Crystal & Space group & Theory & ⟨dNN⟩ (Ru site, 6-fold coordination) [Å] \\
\hline
RuMnTe4 & P2/m, #10 & r²SCAN+rVV10 & 2.653 \\